With r2SCAN with a full core hole, we obtain for an O atom (neighbours Ga at 1.83 Å (which has 4 O), Ga at 1.89 Å (5 O), Ga at 1.95 Å (5 O)) in amorphous InGaZnO4 of low density (5.24 g/cm³) (defect-free, quenched sample 1, 1 eV broadening, energy scale calibrated to ZnO's measured peak) (remark: not checked against measurements; a learned potential made the glass) a σ_peak (O K-edge absorption, 1st of 4 peaks) of 1.25 Mb, an absolute height of the 2nd of 4 peaks in the oxygen K-edge absorption spectrum of 0.83 Mb, a σ_peak (O K-edge XAS, peak 3 of 4) of 0.80 Mb and an absolute height of the 4th of 4 oxygen K-edge XAS peaks of 0.77 Mb.